Calculated properties

When SiO2-SrO-CaO glass (33 mol% SrO and 8 mol% CaO, balance SiO2) is calculated with r²SCAN+rVV10 (remark: a learned potential made the glass), the dens. is 3.272 g/cm^3, the elastic modulus (E) is 64.7 GPa, the mean cationic coordination number ⟨CN⟩ is 5.10, the bond length (mean) is 2.119 Å and the energy of formation ΔEf is -3.16 eV/atom.
When melt-quenched amorphous (SiO2)0.718(La2O3)0.186(Al2O3)0.096 is calculated with r²SCAN+rVV10 (remark: a learned potential made the glass), the dens. is 3.807 g/cm^3, the elastic modulus (E) is 78.2 GPa, the mean cationic coordination number ⟨CN⟩ is 4.94, the bond length (mean) is 2.019 Å and the energy of formation ΔEf is -3.27 eV/atom.
We ran r²SCAN+rVV10 on melt-quenched amorphous Al0.77Si0.18Zr0.05O0.709N0.604 (remark: a learned potential made the glass) and found that its dens. is 3.291 g/cm^3, its elastic modulus (E) is 192 GPa, its mean cationic coordination number ⟨CN⟩ is 4.38, its bond length (mean) is 1.853 Å and its energy of formation ΔEf is -2.27 eV/atom.
We ran r2SCAN on a-Fe69Ni14Zr9Y8 (remark: a learned potential made the glass) and found that its dens. is 7.280 g/cm^3, its mean coordination is 12.3, its bond length (mean) is 2.709 Å and its energy of formation ΔEf is 0.0372 eV/atom.
We ran r²SCAN+rVV10 on melt-quenched amorphous (Ta2O5)0.538(SiO2)0.462 (remark: a learned potential made the glass) and found that its dens. is 6.036 g/cm^3, its elastic modulus (E) is 91.1 GPa, its mean cationic coordination number ⟨CN⟩ is 5.14, its bond length (mean) is 1.866 Å and its energy of formation ΔEf is -3.01 eV/atom.
When melt-quenched amorphous (ZrO2)0.64(SiO2)0.2(HfO2)0.16 is calculated with r²SCAN+rVV10 (remark: a learned potential made the glass), the dens. is 5.486 g/cm^3, the elastic modulus (E) is 127 GPa, the mean cationic coordination number ⟨CN⟩ is 5.88, the bond length (mean) is 2.057 Å and the energy of formation ΔEf is -3.51 eV/atom.
When melt-quenched amorphous Ge18As42Te32.8Se7.2 is calculated with a learned potential, the dens. is 4.975 g/cm^3, the atomic density (N) is 32.54 atoms/nm³ and the mean coordination number ⟨r⟩ is 2.834.
When amorphous Al34B34Si32 oxynitride with 31% N is calculated with r²SCAN+rVV10 (remark: a learned potential made the glass), the dens. is 2.632 g/cm^3, the elastic modulus (E) is 125 GPa, the mean cationic coordination number ⟨CN⟩ is 3.75, the bond length (mean) is 1.663 Å and the energy of formation ΔEf is -2.27 eV/atom.
When a-Fe62Co7Hf7B24 is calculated with r2SCAN (remark: a learned potential made the glass), the dens. is 8.298 g/cm^3, the bond length (mean) is 2.479 Å and the energy of formation ΔEf is -0.0532 eV/atom.
When amorphous Ti64Nb36 oxide is calculated with r²SCAN+rVV10 (remark: a learned potential made the glass), the dens. is 4.131 g/cm^3, the elastic modulus (E) is 99.3 GPa, the mean cationic coordination number ⟨CN⟩ is 5.67, the bond length (mean) is 1.950 Å and the energy of formation ΔEf is -3.11 eV/atom.
We ran r²SCAN+rVV10 on melt-quenched amorphous (HfO2)0.649(Ta2O5)0.182(Al2O3)0.169 (remark: a learned potential made the glass) and found that its dens. is 7.871 g/cm^3, its elastic modulus (E) is 141 GPa, its mean cationic coordination number ⟨CN⟩ is 5.83, its bond length (mean) is 2.014 Å and its energy of formation ΔEf is -3.40 eV/atom.
We ran r²SCAN+rVV10 on melt-quenched amorphous (SiO2)0.549(ZrO2)0.249(CaO)0.166(B2O3)0.036 (remark: a learned potential made the glass) and found that its dens. is 3.166 g/cm^3, its elastic modulus (E) is 73.7 GPa, its mean cationic coordination number ⟨CN⟩ is 4.71, its bond length (mean) is 1.914 Å and its energy of formation ΔEf is -3.16 eV/atom.